bismuth iron oxide (space group R3c, #161), FM state by r2SCAN meta-GGA -> magnetic moment per atom 0.98 μB per atom; vs experiment: BiFeO3 (perovskite): saturation moment per atom 0.01 μB (in a saturating field, 5 K, weak ferromagnetism of canted antiferromagnet, epitaxial film, SQUID magnetometry)
FePd₃Cu₃Al (space group P4̄m2, #115) by r²SCAN+rVV10 -> magnetic moment per atom 0.47 μB per atom
HfVSe₄ (space group Cmmm, #65) by DFT (PBEsol) -> magnetic moment per atom 0.18 μB per atom
NiAs-type chromium monoantimonide (space group P6₃/mmc, #194), P = 15 GPa by DFT (PBEsol) -> magnetic moment per atom 1.13 μB per atom